Calculated properties

Crystal; Symmetry; System; Method; Remark; Result
HF-adsorbed InP(110) (surface density 4.1 HF nm⁻², no preadsorbed species); -; cell area 1.47 nm²; r2SCAN+rVV10; "a rebuilt layer, which a real surface needn't reach; from a provisional projection"; "mean H-P ICOHP for added H bonded to 1 P -6.44 eV; mean H-P bond order (ICOBI) for added H bonded to 1 P 0.96"
Ni; Fm-3m; Ag impurity on the (111) surface, Ag substituting for a mid-terrace surface Ni atom on unreconstructed vicinal (332), close-packed B-type steps (triangular microfacet), terrace width 11.3 Å, one Ag per 7.3 Å of step; DFT (PBEsol); converged only to about 0.04 eV; work function minus that of the bare surface -0.03 eV
a rearranged form of bare monoclinic HfO2(001), after replacing 8.5 O per nm² by S; -; 1.05 nm² cell; rev-vdW-DF2//r2SCAN+rVV10; a rebuilt layer, which a real surface needn't reach; E_vac(modified) − E_vac(unmodified), each relative to the potential deep in the slab 0.77 eV
clean (100) surface of TiN; -; reaction Mo(cht)(CO)3 → Mo(cht)(CO)2* + CO* (Mo(cht)(CO)3 = tricarbonyl(cycloheptatriene)molybdenum), 1.16 nm² supercell, gas pressure 10 Pa; transition-state theory on optB88-vdW//r2SCAN+rVV10; r2SCAN+rVV10 missed its lab check on sticking probabilities; base-10 logarithm of the reverse rate coefficient in s⁻¹ at 250 °C -2.6
the gas-phase reaction Ge(acac)2 + H2O → Ge(OH)(acac) + Hacac; -; acac: acetylacetonato; transition-state theory on PBE0-D3(BJ)//ωB97M-V; "not checked against measurements; the barrier from the reactants' complex may be much higher"; "log10 k_eff (s⁻¹) per molecule at 100 Pa co-reactant pressure and 200 °C -0.2; log10 k_eff (s⁻¹) per molecule at 100 Pa co-reactant pressure and 300 °C 0.3; log10 k_eff (s⁻¹) per molecule at 100 Pa co-reactant pressure and 400 °C 0.7"
clean Si(100)-p(2×2) surface with asymmetric dimers; -; "C atom (bonded to H, 2 C and Ru; one of 9 alike) of intact adsorbed RuCp2, adsorption density 0.85 nm⁻²"; HSE06 ΔSCF on r2SCAN+rVV10 geometries; "not checked against measurements; partly dissociated, with a bond stretched by over 18%"; core-level C 1s binding-energy shift (relative to C bonded to H, 2 C and Ru in gaseous RuCp2) -0.07 eV
dangling bond on a silicon atom with two Si and one O nearest neighbors, in the vicinity of the interface of the Si(001)/SiO2/HfO2 stack; -; 0.6 Å into the silicon from its upper (001) interface with SiO2 (interface 1); hybrid DFT (HSE06); "one site in one model; this method missed its lab check"; a_iso (29Si, atom with the most spin, q = 0) -464.3 MHz
an extra Co atom in porous organosilicate glass (SiCOH) with two methyl groups to three Si; -; mean over cells' lowest sites; PBEsol on r2SCAN geometries; "not checked against measurements; the glass is a bond-switching model"; (+2/+1) defect level above the top of the valence band 0.95 eV
InAl7N8; Cm; interstitial Mo, an ordered alloy; DFT (r2SCAN); -; "Bader charge of the Mo atom in charge state +3 1.33 e; Bader charge of the Mo atom in charge state +2 0.84 e; Bader charge of the Mo atom in charge state +1 0.31 e; Bader charge of the Mo atom in charge state 0 -0.12 e"
bare Ru(0001); -; "C atom (in C6H18N3Si; bonded to 3 H and N; C-N 1.48 Å; one of 5 alike) of reacted SiH(NMe2)3 (split into C6H18N3Si (on Ru) and H (on Ru)), coverage 0.99 per nm²"; PBEsol ΔSCF on r2SCAN+rVV10 geometries; "its lab check passed, but had no case like this; other products may be lower"; carbon 1s electron binding energy below the Fermi level after calibration against a single experimental peak 285.31 eV
p(2×1)-O/Mo(110) (0.5 ML, threefold hollow); -; "Cl atom (in AlCl2; bonded to Al; Cl-Al 2.12 Å) of reacted AlCl3 (split into AlCl2 (on O) and Cl (on Mo)), adsorption density 0.89 nm⁻²"; RPBE ΔSCF on r2SCAN+rVV10 geometries; "its lab check passed, but had no case like this; other products may be lower"; chlorine 2p3/2 electron binding energy below the Fermi level after calibration against a single experimental peak 199.01 eV
gas-phase dissociation HfCp2Me → HfCp2 + CH3; -; -; ωB97M-V//ωB97X-D3(BJ); "not checked against measurements; a ground state's spin is unsure"; bond dissociation energy at 0 K 3.30 eV
amorphous In-Ga-Zn oxide (In:Ga:Zn = 2:1:2); -; "Zn atom (bonded to 3 O; to 4 O without the defect; 2.40 Å from the defect) at interstitial H (charge -1; as a hydroxyl; nearest metals Zn at 2.3 Å, Zn at 2.4 Å, In at 2.5 Å, In at 2.7 Å and In at 3.3 Å)"; HSE06 on r2SCAN geometries; "such values missed their lab check; a learned potential made the glass; metals trap two of the electrons, and in HSE06 such forms are almost never as stable as charge +1; includes a lasting rearrangement of the glass"; C_Q (e²qQ/h) of ⁶⁷Zn 56.2 MHz
N_O in low-density a-InGaZnO4 (5.53 g/cm³); -; O site with Zn–O bonds of 2.07 and 2.17 Å and In–O bonds of 2.09 and 2.15 Å before substitution; HISS; "a learned potential made the glass; not checked against measurements, and a related check on crystals missed; a single hole may be bound too weakly; one site in one model"; effective two-electron correlation energy (U_eff) 1.12 eV
gas-phase dissociative electron attachment e⁻ + GeH2Et → GeHEt + H⁻; -; -; CCSD(T)//ωB97X-D3(BJ); not checked against measurements; 0 K thermochemical threshold energy 1.67 eV
F at an interstitial site in amorphous In-Zn oxide (In:Zn = 5:1 at. ratio); -; site of a threefold-coordinated fluoride anion at charge -1, F bound to In at 2.17 Å and Zn at 2.27 and 2.35 Å, EF at the bottom of the conduction band, with respect to ½F2; DFT (r2SCAN); "a learned potential made the glass; not checked against measurements; one site in one model"; charged-state formation energy (q = -1) -2.47 eV